First-principles data

| formula | symmetry | system | functional | remark | result |
|---|---|---|---|---|---|
| Nb2Mo3S7Se3 | - | neutral S vacancy (site 6 of 7) in a sheet, 30-atom cell | r2SCAN meta-GGA | - | vertical height h between the lowest and highest atoms 3.429 Å; average outward breathing displacement of the defect's nearest neighbours -0.026 Å; greatest distance moved by any host atom 0.153 Å |
| Hf2CuGa2 | P4/mbm | - | r2SCAN meta-GGA | - | formation energy from the elements -0.45 eV/atom |
| N₄NbTa₂V | P-6m2, hexagonal | - | r2SCAN+rVV10 | - | calculated electronic band gap 0.00 eV |
| CaS₂Y(11-20) slab | P6₃/mmc, hexagonal | 7.7 Å thick film | DFT (PBEsol) | - | calculated electronic band gap 0.00 eV |
| BiGePt₂ | Pbcm, orthorhombic | - | OFR2 | - | density of electronic states g(E) within roughly 0.4 eV on either side of the Fermi level 0.451 states/eV per atom |
| Al₃NbTi₂ | P-3m1, trigonal | - | SevenNet-l3i5 (machine-learned potential) | - | lowest q = 0 optical phonon frequency ν_opt (minus sign if imaginary) 95.59 cm^-1 |
| SrCa5S6 | C2/m | (010) surface, 18.1 Å film | HISS | - | calculated electronic band gap 3.41 eV |
| La3Co2Ge4 | C2/m | (010) surface, 8.3 Å film | HISS | - | calculated electronic band gap 0.00 eV |
| Se₂Ti | P6₃/mmc, hexagonal | nanosheet, 1 layer thick | DFT-LDA | doubtful: it includes the strain energy of another functional's geometry | formation energy from the elements -1.11 eV/atom |
| Mo₃N₄Ta₂W(110) slab | P4mm, tetragonal | 8.5 Å thick film | HSE06 hybrid DFT | - | calculated electronic band gap 0.00 eV |
| C₂N₂NiS₂ | C2/m, monoclinic | neutral N monovacancy, 42-atom supercell | r2SCAN+rVV10 | - | total magnetization of the cell 11 μ_B; highest spin magnetic moment among all atomic sites 1.487 μ_B |
| Li₂O₃Si | Cmc2₁, orthorhombic | neutral H interstitial, 36-atom cell, μi = μi(pure element) | DFT (PBEsol) | - | formation energy 3.56 eV |